DFT results

Task: estimate the r2SCAN result for Ag2B2Te3Se in C2.
Answer: ρ 6.36 g cm⁻³, decomposition energy ΔEd (compound minus competing phases) 198 meV/atom and cohesive energy Ec 3.34 eV atom⁻¹